Ca6 Ge2 N1 [Fm-3m]; r²SCAN; EFG tensor eigenvalue V<sub>zz</sub> for Ca: -2.79 ×10²¹ V/m²; Ca-site field-gradient asymmetry parameter: 0.00; abs(C<sub>Q</sub>) for Ca: 2.76 MHz; highest pure quadrupole resonance frequency of calcium: 0.591 MHz; EFG tensor eigenvalue V<sub>zz</sub> for Ge: 0.00 ×10²¹ V/m²; EFG tensor eigenvalue V<sub>zz</sub> for N: 0.00 ×10²¹ V/m²
B2 K1 O6 U1 [R-3]; r²SCAN+U; V/N: 14.0 Å3/atom
Hf1 Sc1 Zn4 [Pmmm]; r²SCAN; DOS at the Fermi level (SOC included): 0.62 per eV per atom; spin-orbit-corrected cohesive energy E<sub>coh</sub>: 2.99 eV atom⁻¹
K1 O25 P6 Si2 Ti3 [P-31c]; HSE; computed minimum direct energy gap: 0.20 eV
Al1 Mg6 O8 [Fm-3m]; r²SCAN; C<sub>11</sub>: 277 GPa; C<sub>12</sub>: 86.5 GPa; C<sub>44</sub>: 85.7 GPa
Bi3 S6 Sc1 [P2<sub>1</sub>/m]; r²SCAN+rVV10; energy separation between the two highest valence bands: 0.19 eV
Ge2 Hf2 Ir1 Rh1 [Pmc2<sub>1</sub>]; r²SCAN; colour parameter L*: 76; CIELAB red-green coordinate a*: 2; b* value: 5; chroma C*: 6
Cu1 Pd1 Pt1 Sn1 [F-43m], 119Sn Mössbauer spectroscopy; r²SCAN; Sn IS vs. CaSnO<sub>3</sub> or SnO<sub>2</sub>: 1.25 mm/s; quadrupole splitting (QS) at the Sn site: 0.00 mm/s
KMgMoF6 [Imma]; r²SCAN+U; hole effective mass along b: 1.4 m_e; a-axis hole mass m<sub>h</sub>,a: 49 m_e
Al4 Ce1 Co1 [Pmma]; r²SCAN; number of electrons in occupied 5d states per Ce atom: 2.5; centroid of the occupied Ce 5d PDOS (E<sub>F</sub> = 0): -2.69 eV; number of electrons in occupied 4f states per Ce atom: 1.1; centroid of the occupied Ce 4f PDOS (E<sub>F</sub> = 0): -0.48 eV; number of electrons in occupied 3d states per Co atom: 8.1; centroid of the occupied Co 3d PDOS (E<sub>F</sub> = 0): -2.16 eV
X2-Y2SiO5 [C2/c]; r²SCAN; energy separation between the two highest valence bands: 0.06 eV
cesium hexafluororhenate(IV) (Cs<sub>2</sub>ReF<sub>6</sub>) [Fm-3m]; r²SCAN; density of states effective mass for electrons: 22 m_e; effective density of states in the conduction band at 300 K: 2.5e+21 cm⁻³; energy separation to the next conduction band of the same spin: 0.00 eV; valence band DOS mass: 25 m_e; effective density of states in the valence band at 300 K: 3.2e+21 cm⁻³; ΔE to next VB (same spin): 0.00 eV
Bi2 Rb8 Se1 [Immm]; r²SCAN+rVV10; mean Bader charge on rubidium atoms: 0.69 e; mean Bader charge on bismuth atoms: -1.97 e; mean Bader charge on selenium atoms: -1.56 e
Ag1 Nb1 O8 P2 [C2/m]; r²SCAN; average atomic basin volume of silver from Bader analysis: 25.4 Å^3; average atomic basin volume of niobium from Bader analysis: 8.8 Å^3; average atomic basin volume of phosphorus from Bader analysis: 2.9 Å^3; average atomic basin volume of oxygen from Bader analysis: 16.1 Å^3
Co3 Fe1 Si4 Y2 [P-4m2]; r²SCAN; C<sub>11</sub>: 296 GPa; C<sub>12</sub>: 94.8 GPa; C<sub>13</sub>: 95.3 GPa; C<sub>33</sub>: 246 GPa; C<sub>44</sub>: 117 GPa; C<sub>66</sub>: 129 GPa
Ag2 Ga1 Sr1 Zn1 [Imm2]; r²SCAN; mean Bader charge on strontium atoms: 1.42 e; mean Bader charge on silver atoms: -0.52 e; mean Bader charge on zinc atoms: -0.19 e; mean Bader charge on gallium atoms: -0.20 e
Rh2 Sn2 Sr1 [P4/nmm], 119Sn Mössbauer spectroscopy; r²SCAN; average isomer shift relative to CaSnO<sub>3</sub> or SnO<sub>2</sub>: 1.73 mm/s
Co2 Sc2 Zn15 [R-3m]; r²SCAN; mean Bader charge on scandium atoms: 1.55 e; mean Bader charge on cobalt atoms: -0.20 e; mean Bader charge on zinc atoms: -0.18 e
LaPd2Au [R-3m]; r²SCAN; DOS at the Fermi level (SOC included): 0.39 per eV per atom
CaYIrO6 [P-31c]; r²SCAN; net magnetization: 0.22 μB/atom
Pt1 Sc1 Zn3 [Pm-3m]; r²SCAN; wavelength of the reflectance dip: 420 nm; reflectance at the dip: 37 %
Hf1 O6 Sc1 W1 [P4<sub>2</sub>nm]; r²SCAN+U; computed minimum direct energy gap: 2.00 eV; computed SOC-corrected band gap: 1.97 eV
CaY2SnN [P4/mmm]; r²SCAN; EFG tensor eigenvalue V<sub>zz</sub> for Sn: 2.41 ×10²¹ V/m²; Sn-site field-gradient asymmetry parameter: 0.00; EFG tensor eigenvalue V<sub>zz</sub> for N: 0.84 ×10²¹ V/m²; N-site field-gradient asymmetry parameter: 0.00; abs(C<sub>Q</sub>) for N: 0.417 MHz; highest pure quadrupole resonance frequency of nitrogen: 0.313 MHz
Ga2 Mg4 N1 [I4<sub>1</sub>/amd]; r²SCAN; unscreened Drude plasma frequency ħω_p: 3.84 eV; lowest bare plasma energy over all polarisations: 2.05 eV; lowest plasmon energy: 13.36 eV; solar absorptivity of the opaque material: 45 %; VLT (10 nm film): 15 %; hyperbolic bandwidth: 0.20 eV